DFT results

According to HSE06, RhAg3Br2F6 in C2/m, No. 12 has a calculated energy band gap of 0.00 eV. According to HSE06, TiLaCsO4 in P21/m, No. 11 has a calculated minimum direct energy gap of 5.81 eV and a calculated band gap including spin-orbit coupling of 5.77 eV. According to r2SCAN, Sc3Ir4In in R-3m has a shortest Sc–Ir bond length of 2.73 angstrom and a shortest Ir–In bond length of 2.80 angstrom. At the r2SCAN level, GaCuGe13Si17 in Pm, No. 6 shows a Cu-3d N(E_F) per eV per Cu atom of 0.17, a Ga-4s N(E_F) per eV per Ga atom of 0.024, a Ga-4p N(E_F) per eV per Ga atom of 0.24, a Ge-4s N(E_F) per eV per Ge atom of 0.004, a Ge-4p N(E_F) per eV per Ge atom of 0.066 and a Si-3p N(E_F) per eV per Si atom of 0.097.